Calculated properties

At the PET-MAD-S 1.6 (machine-learned potential) level, RaAgSF (P4/nmm) shows an elastic stiffness coefficient c44 of 20.95 GPa, a Poisson's ratio (Hill) of 0.337, a longitudinal sound speed in the polycrystalline material of 3.255 km/s, a speed of sound (shear waves, polycrystal) of 1.613 km/s and a Debye temperature from elastic wave velocities of 189.3 K.
At the PET-OMat-S (machine-learned potential) level, Cu2CdGeSe3Te (Cm) shows a softest optical mode frequency at q = 0 (negative if unstable) of 41.85 cm⁻¹.
At the optB86b-vdW level, Al₂SiGeTe₆ (Cm) shows a hole effective mass mh* harmonically averaged over directions of 0.360 m0.
According to WC, Ti₃C₂N (I4/mmm) has a DOS within ~0.2 eV of EF of 0.271 states/eV per atom.
According to BLYP, NiIn₂ (Fm3̄m) ((001)-plane biaxial strain: +2%) has a V/N of 22.3 A^3/atom.
At the PBEsol level, MgCd₃Hg₂S₆ (P3m1) shows a softest optical mode frequency at q = 0 (negative if unstable) of 21.73 cm⁻¹.
At the HSE06 level, NaLi2Ac3Sb3H3 (R3) shows a theoretical band-gap energy of 1.48 eV.
At the LDA level, Ni2AuSn2 (P3m1) shows a softest optical mode frequency at q = 0 (negative if unstable) of 65.00 cm⁻¹.
At the PET-MAD-S 1.6 (machine-learned potential) level, WO2 (Fm-3m) (-0.5% biaxial strain in the (001) plane) shows a ΔE vs. the undeformed cell of 0.894 meV per atom and a ⟨σ∥⟩ (tension positive) of -3.034 GPa.
According to HSE06, CdZn2HgSeTe3 (Cm) has a theoretical band-gap energy of 1.18 eV.
At the r2SCAN level, In₂AlGaS₄ (P1) shows a one-third of the trace of the high-frequency dielectric tensor of 7.368 and a polarization-averaged long-wavelength refractive index of 2.714.
At the MS-PBEl level, V3Al4 (Immm) shows an E_f of -0.12 eV atom⁻¹.
At the optPBE-vdW level, Bi₂Se₂BrCl (Pm) shows a V/N of 32.5 A^3/atom.
At the GFN1-xTB (tight binding) level, Sn₃Si₇ (I4̄m2) ((001)-plane biaxial strain: -0.5%) (remark: without LO-TO splitting) shows a highest Γ-point phonon frequency of 440 cm⁻¹.
According to PBEsol, AgCuO₂ (C2/m) has an E_f of -0.37 eV atom⁻¹.
At the HISS level, TaIr (P4/mmm) shows a DOS within ~0.2 eV of EF of 0.602 states/eV per atom and an avg. Fermi velocity vF of 7.470 10⁵ m/s.